Q: What does transition-state theory on HSE06-D3(BJ)//r2SCAN+rVV10 give for the reaction [C4H10O3Si]H* + Ru(EtCp)2 → [C4H10O3Si]Ru(EtCp)* + EtCpH (Ru(EtCp)2 = bis(ethylcyclopentadienyl)ruthenium) at a full inhibitor layer of butyltrihydroxysilane (bound by Si(nBu)(OH)3 → SiC4H11O3* + H*; 2.8 per nm²), less one molecule per cell, on methylated amorphous SiO2 as a model for SiOCH, with 2.8 Si–CH3 nm⁻² and 1.4 OH nm⁻² (1.45 nm² cell, gas at 10 Pa) (remark: not checked against measurements; one patch of a glass that a learned potential made; the separated products may be too high; the slab may have a lower form; with estimated vibrations)?
A: The Ea,des of the gaseous product at 250 °C (Arrhenius) is 1.01 eV and the log10 k_des (k_des in s⁻¹) for the gaseous product at 250 °C is 9.5.

Q: What does transition-state theory on HSE06-D3(BJ)//r2SCAN+rVV10 give for the reaction O-H* + HfI4 → O-HfI3* + HI at a full inhibitor layer of trimethoxy(propyl)silane (bound by Si(nPr)(OMe)3 + H* → SiC5H13O2* + CH4O; 2.5 per nm²) on amorphous HfO2 with 6.7 OH/nm² (1.19 nm² cell, gas at 10 Pa) (remark: not checked against measurements; one patch of a glass that a learned potential made; the separated products may be too high; with estimated vibrations)?
A: The Ea,des of the gaseous product at 250 °C (Arrhenius) is 0.45 eV and the log10 k_des (k_des in s⁻¹) for the gaseous product at 250 °C is 11.2.

Task: estimate the transition-state theory on HSE06-D3(BJ)//r2SCAN+rVV10 result for the reaction Ru(tmm)(CO)3 → Ru(tmm)(CO)2* + CO (Ru(tmm)(CO)3 = tricarbonyl(trimethylenemethane)ruthenium) at a full inhibitor layer of (dimethylamino)trimethylsilane (bound by SiMe3(NMe2) + H* → SiC3H9* + C2H7N; 2.7 per nm²), less one molecule per cell, on amorphous WO3 slab with a surface OH density of 4.1 per nm², modeling the native oxide on tungsten (1.46 nm² cell, gas at 10 Pa) (remark: not checked against measurements; one patch of a glass that a learned potential made; with estimated vibrations).
Answer: Ea,des of the gaseous product at 250 °C (Arrhenius) 0.15 eV and log10 k_des (k_des in s⁻¹) for the gaseous product at 250 °C 12.6

Q: What does transition-state theory on ωB97M-V//r2SCAN+rVV10 give for the reaction N-H* + Ge2H6 → N-GeH3* + GeH4 on amorphous Si3N4 with 4.3 NH2 and 4.3 NH per nm² (1.16 nm² cell, gas at 10 Pa) (remark: not checked against measurements; its edge-sharing tetrahedra may be unusually reactive; one patch of a glass that a learned potential made; the slab has a lower form)?
A: The Ea,des of the gaseous product at 250 °C (Arrhenius) is 0.26 eV and the log10 k_des (k_des in s⁻¹) for the gaseous product at 250 °C is 11.9.

Task: estimate the transition-state theory on ωB97M-V//r2SCAN+rVV10 result for the reaction C2H5S* + H2 → EtSH + H* at a full inhibitor layer of ethanethiol (bound by EtSH + OH* → C2H5S* + H2O; 4.5 per nm²) on amorphous Al2O3 with 7.2 OH/nm² (1.11 nm² cell, gas at 10 Pa) (remark: r2SCAN+rVV10 missed its lab check on layers' densities and losses; one patch of a glass that a learned potential made; the slab has a lower form).
Answer: Ea,des of the gaseous product at 250 °C (Arrhenius) 0.65 eV and log10 k_des (k_des in s⁻¹) for the gaseous product at 250 °C 10.4

Task: estimate the transition-state theory on rev-vdW-DF2//r2SCAN+rVV10 result for the reaction O-H* + MoOF4 → O-MoOF3* + HF on native copper oxide modeled as Cu2O(100) with 5.6 bridging OH nm⁻² (1.43 nm² cell, gas at 10 Pa) (remark: not checked against measurements).
Answer: Ea,des of the gaseous product at 250 °C (Arrhenius) 0.28 eV and log10 k_des (k_des in s⁻¹) for the gaseous product at 250 °C 12.8

Task: estimate the transition-state theory on optB88-vdW//r2SCAN+rVV10 result for the reaction C3H9Si* + H2O → C3H10OSi + H* at a full inhibitor layer of chlorotrimethylsilane (bound by SiMe3Cl → SiC3H9* + Cl*; 2.0 per nm²) on bare W(110) (1.48 nm² cell, gas at 10 Pa) (remark: r2SCAN+rVV10 missed its lab check on layers' densities and losses; with estimated vibrations).
Answer: Ea,des of the gaseous product at 250 °C (Arrhenius) 1.23 eV and log10 k_des (k_des in s⁻¹) for the gaseous product at 250 °C 8.8

Q: What does transition-state theory on HSE06-D3(BJ)//r2SCAN+rVV10 give for the reaction OH* + EtOH → OEt* + H2O (EtOH = ethanol) on amorphous TiO2 with 4.1 OH per nm² (1.46 nm² cell, gas at 10 Pa) (remark: not checked against measurements; one patch of a glass that a learned potential made)?
A: The Ea,des of the gaseous product at 250 °C (Arrhenius) is 0.56 eV and the log10 k_des (k_des in s⁻¹) for the gaseous product at 250 °C is 10.6.

Task: estimate the transition-state theory on ωB97M-V//r2SCAN+rVV10 result for the reaction [C2H5O]* + MoO2Cl2 → Cl* + [C2H5O]MoO2Cl at a full inhibitor layer of ethanol (bound by EtOH + OH* → C2H5O* + H2O; 4.7 per nm²), less one molecule per cell, on amorphous Ta2O5 with 4.7 OH/nm² (1.27 nm² cell, gas at 10 Pa) (remark: not checked against measurements; in the adsorbed product the ligand only bridges to the surface; one patch of a glass that a learned potential made; the slab has a lower form; with estimated vibrations).
Answer: Ea,des of the gaseous product at 400 °C (Arrhenius) 1.06 eV and log10 k_des (k_des in s⁻¹) for the gaseous product at 400 °C 12.1

Q: What does transition-state theory on rev-vdW-DF2//r2SCAN+rVV10 give for the reaction [C4H9S]* + MoCl5 → Cl* + [C4H9S]MoCl4 at a full inhibitor layer of butanethiol (bound by BuSH + OH* → C4H9S* + H2O; 5.7 per nm²), less one molecule per cell, on native oxide of Co metal (wurtzite CoO(0001) model, 5.7 bridging OH groups per nm²) (1.40 nm² cell, gas at 10 Pa) (remark: not checked against measurements; in the adsorbed product the ligand only bridges to the surface; its electronic state is in doubt; other bonds change too; this method nearly closes the oxide's gap; with estimated vibrations)?
A: The Ea,des of the gaseous product at 400 °C (Arrhenius) is 0.92 eV and the log10 k_des (k_des in s⁻¹) for the gaseous product at 400 °C is 12.4.

Task: estimate the transition-state theory on r2SCAN+rVV10 result for the reaction RuCpEt(CO)2 → Ru(C5H5)Et(CO)* + CO (RuCpEt(CO)2 = dicarbonyl(cyclopentadienyl)(ethyl)ruthenium) on AlN(0001) with 3/4 ML NH2 and 1/4 ML NH3 on the top-layer Al atoms (1.00 nm² cell, gas at 10 Pa) (remark: not checked against measurements; the polar slab has an unscreened field).
Answer: Ea,des of the gaseous product at 250 °C (Arrhenius) 0.10 eV, log10(ν_des / s⁻¹) of the gaseous product at 250 °C 13.5 and log10 k_des (k_des in s⁻¹) for the gaseous product at 250 °C 12.6

Task: estimate the transition-state theory on optB88-vdW//r2SCAN+rVV10 result for the reaction OH* + aniline → NHPh* + H2O on TiN(111) with a full monolayer of O at the next-layer N lattice sites and 1/3 ML H bonded to O (0.93 nm² cell, gas at 10 Pa) (remark: not checked against measurements).
Answer: Ea,des of the gaseous product at 250 °C (Arrhenius) 0.57 eV and log10 k_des (k_des in s⁻¹) for the gaseous product at 250 °C 10.3